Computed values

| Formula | Case | Theory | Result |
|---|---|---|---|
| the second intermediate in the aqueous cleavage of the Mo-O bond of MoO2(OH)-OMoO2OH (a cluster model of MoO3) by HF2⁻ | 6 further explicit waters, etchant at 1 mol/L, a path on which the metal first binds the new group; at this point: with the bond whole and a new group other than water on the metal | B3LYP-D4/C-PCM | distance between the central Mo and the leaving O 1.913 Å |
| first TS in the Mo-O bond-breaking reaction of HF2⁻(aq) with the MoO3 model cluster MoO2(OH)-OMoO2OH | 2 further explicit waters, etchant at 1 mol/L, a path on which the metal first binds the new group; at this point: Mo-F forms | B3LYP-D4/C-PCM | distance between the central Mo and the leaving O 1.828 Å; imag. freq. (abs. value) 74 1/cm; Mo-F distance (forming bond) 2.927 Å; bond angle between the attacking and departing groups 77 deg |